DFT results

[DFT-HSE06] CsLiNiF₆ [P312], in the CsLiPdF₆ lattice: calculated direct band gap = 4.714 eV
[DD-RSH-CAM] β-Ga₂Se₃ [Cc], +4.5% biaxial strain parallel to (010): calculated direct band gap = 2.175 eV; vs measured: unstrained Ga2Se3 (β, Cc): band gap 1.98 eV (300 K, electrical)